Task: estimate the transition-state theory on r2SCAN+rVV10 result for the reaction [C3H7O]* + HfCl4 → Cl* + [C3H7O]HfCl3 at a full inhibitor layer of isopropanol (bound by iPrOH → C3H7O* + ½ H2; 3.8 per nm²) on clean (0001) surface of ruthenium (1.57 nm² cell, gas at 10 Pa) (remark: not checked against measurements; from a constrained structure, not a true saddle; the separated products may be too high; the top may be a constrained point on the way into the layer; with estimated vibrations).
Answer: log10 of the net rate per site in s⁻¹ at 150 °C, for this reaction in the absence of competing ones -2.8, log10 of the net rate per site in s⁻¹ at 250 °C, for this reaction in the absence of competing ones -2.4 and log10 of the net rate per site in s⁻¹ at 350 °C, for this reaction in the absence of competing ones -2.1